Within GGA-PBEsol, monoclinic ReMoPAs3 (space group Cm) is found to have a formation energy of -0.2 eV/atom.
Measurements on Kr (solid, Fm-3m) find a band gap of 11.7 eV (20 K, optical absorption). hexagonal krypton (space group P63/mmc) was studied in optB86b-vdW, where its computed band gap equals 7.1 eV.
Within r2SCAN+D3(BJ), C11H15CuCl2N2O2 (space group P1) (at 1 GPa) (remark: doubtful) is found to have a mean electron effective mass of 5.42 m_e.
Within HSE, tetragonal WNb5Al2 (space group P-4m2) (keeping the WMo5Al2 lattice) is found to have a computed band gap of 0.0 eV.
PbHg2SSe2 (space group P3m1) was studied in GGA-PBEsol, where its density of states within about 0.2 eV of the Fermi level equals 0.177 states/eV per atom.
Ruddlesden–Popper bilayer strontium ruthenate (space group I4/mmm) ((110) in-plane biaxial strain of +2%, no out-of-plane cell relaxation) was studied in HSE, where its net magnetic moment equals 0.3 μB/atom.
Within GGA-PBEsol, orthorhombic HfFeGa2 (space group Cmcm) is found to have a density of states within about 0.2 eV of the Fermi level of 0.954 states/eV per atom, a spin polarisation near the Fermi level of -57.83 % and a largest spin moment on one atom of 1.069 μB.
Within PET-OMat-S (machine-learned potential), hexagonal Ti6MgS2 (space group P-62m) is found to have a lowest optical phonon at the zone centre (negative if imaginary) of 74.96 cm⁻¹.
Within PET-OMat-S (machine-learned potential), cubic TaRhNi4 (space group F-43m) (remark: without LO-TO splitting) is found to have a highest zone-center phonon frequency of 421 cm-1.
Within HSE, monoclinic Mg2TlAl2 (space group P2/m) is found to have a formation energy of 0.0 eV/atom.
Within HSE, CuCoSnSe4 (space group Imma) (+3% biaxial strain in the (001) plane) is found to have a computed smallest direct gap of 0.872 eV, an energy relative to the unstrained cell of 12.45 meV/atom and a mean in-plane stress, positive in tension of 3.039 GPa.
monoclinic Mn2Fe3Co2Pt (space group C2/m) (uniaxial [001] strain of +3.6%) was studied in PET-OMat-S (machine-learned potential), where its energy relative to the unstrained cell equals 5.015 meV/atom and its uniaxial stress, positive in tension equals 3.502 GPa.
Ca2MgSO6 (space group Fm-3m) was studied in SevenNet-0 (machine-learned potential), where its shear modulus (Hill average) equals 74.40 GPa, its Young's modulus (Hill average) equals 193.2 GPa, its elastic constant C11 equals 248.6 GPa, its elastic constant C12 equals 115.4 GPa, its elastic constant C44 equals 80.09 GPa and its Poisson's ratio (Hill average) equals 0.298.
Within PET-OMat-S (machine-learned potential), trigonal TaIrCuAl5 (space group P3m1) is found to have an elastic constant C44 of 58.75 GPa, a Poisson's ratio (Hill average) of 0.331, a longitudinal speed of sound in a polycrystal of 5.101 km/s, a transverse speed of sound in a polycrystal of 2.562 km/s and an elastic Debye temperature of 340.9 K.
trigonal B2Al2NP3 (space group P3m1) (uniaxial [11-20] strain of -0.5%) was studied in r²SCAN, where its mean transverse strain equals 0.078 %.
Within PBEsol+DMFT, monoclinic FePtCuNi2 (space group Pm) (Pm ordering, 43% unlike pairs) is found to have a computed band gap of 0.0 eV.
CaRuPb2O6 (space group R3) (R3 order with 71% unlike pairs) was studied in HISS (remark: doubtful: it includes the strain energy of another functional's geometry), where its energy relative to the R-3 order with 57% unlike pairs equals 23.46 meV/atom.
Within GGA-PBEsol, orthorhombic Sc4P2SbAsO16 (space group Immm) (uniaxial [010] strain of +1.2%) is found to have a volume of 10 Å³/atom.
trigonal V2Cu (space group P-3m1) was studied in PET-OMat-S (machine-learned potential), where its volume equals 13 Å³/atom.
tetragonal TiFe3Al2 (space group P4/mmm) ((001)-plane biaxial strain: -3.6%) was studied in MS2, where its volume equals 12 Å³/atom.
monoclinic TiV2NbO8 (space group P2/m) was studied in r²SCAN, where its shortest distance from O to its first shell of neighbours equals 1.902 Å and its longest distance from O to its first shell of neighbours equals 2.077 Å.
Within LDA, CrCo6Sn (space group P4/mmm) is found to have a density of states within about 0.2 eV of the Fermi level of 1.167 states/eV per atom and a largest spin moment on one atom of 0.000 μB.
Lu3InC (space group Pm-3m) (+1.6% biaxial strain in the (110) plane) was studied in WC, where its computed band gap equals 0.0 eV.
Within HISS, hexagonal BaNi2Si (space group P63/mmc) is found to have a computed band gap of 0.0 eV.
Within rSCAN, tetragonal Ba4PbO5 (space group I4/m) (remark: doubtful) is found to have a hole mass (harmonic mean over directions) of 0.854 m_e.
Within r2SCAN+rVV10, orthorhombic OsC4O4 (space group Ibam) (remark: doubtful) is found to have a mean electron effective mass of 1.74 m_e.
monoclinic C5H11NO2 (space group P21/c) (at p = 4 GPa) was studied in r2SCAN+D3(BJ) (remark: doubtful: two programs disagree under rVV10), where its mean electron effective mass equals 3.95 m_e.
MgCoPt2B (space group P4/mmm) was studied in HSE, where its computed band gap equals 0.0 eV.
In2B4PSb5 (space group P3m1) (+1.5% biaxial strain in the (0001) plane) was studied in HLE17, where its computed band gap equals 0.0 eV.
In3Au2Sb5 (space group C2/m) was studied in r²SCAN, where its computed band gap equals 0.0 eV.
Within HSE, Cu4Cd2Ge2SeSTe6 (space group Cm) (+3% biaxial strain in the (001) plane, other dimensions held) is found to have a computed band gap of 0.6 eV.
Within HISS, Zr3Ni4Ge2Si2 (space group Immm) (+3% biaxial strain in the (010) plane) is found to have a volume of 15 Å³/atom.